Simulation summary

| compound | space group | system | method | remark | result | experimental value |
|---|---|---|---|---|---|---|
| zinc blende SnGe(110) surface | - | d_slab = 8.6 Å, hydrogen termination | PBE | - | E_surf with the bulk solid and H2 molecules as reference states 0.330 J/m^2 | - |
| indium antimonide(110) surface | - | 7.0-Å-thick slab | r²SCAN | - | ionization potential (IP) 4.81 eV | ionisation energy 4.77 eV (single crystal, (110) face, photoelectric threshold) |
| lithium arsenide(111) surface | Pm-3m | 6.8-Å-thick slab | PBEsol | - | work function 3.84 eV | - |
| InGaS2 | R3m | sheet, 4 layers thick | PBE+D3 | doubtful | electron affinity (EA) 4.35 eV | - |
| NbWTe2S2 | - | sheet | PBE | - | work function 4.90 eV | - |
| WMoS3Te | P3m1 | P substituting for S (site 2 of 3), under +3% of biaxial strain in the (0001) plane (on the ordered crystal's own axes), 1 in 12 | PET-OMAD-S (machine-learned potential) | doubtful: it includes the strain energy of another functional's geometry | energy of substitution 1.16 eV | - |
| Ti2Sn(11-20) surface | P63/mmc | 9.4-Å-thick slab | PBEsol | - | surface energy per unit area 1.53 J/m^2 | - |
| CuRh2Se4 | I41/amd | bismuth-on-selenium substitution (Bi_{Se}), 1 out of 16 | PBEsol | - | energy of substitution 0.77 eV | - |
| NbSiC2 | P63mc | neutral missing silicon atom (v_{Si}), relative to the pure elements, supercell of 32 atoms | PET-OMAD-S (machine-learned potential) | - | E_f 4.64 eV | - |
| LiBaP | P31m | Ge substituting for P (next to 3 Ba and 6 Li), 1 in 9 | PBEsol | - | net spin magnetization integrated over the cell 0.926 μ_B; maximum atom-resolved spin moment 0.200 μ_B | - |
| ZrO2 | C2/m | (100) surface, 12.6 Å film | r²SCAN | - | theoretical energy gap 4.79 eV | ZrO2 (phase not stated): band gap 5.8 eV (gate oxide) |
| InAlSO2 | P1 | - | WC | - | electron effective mass m* 0.25 m₀ | - |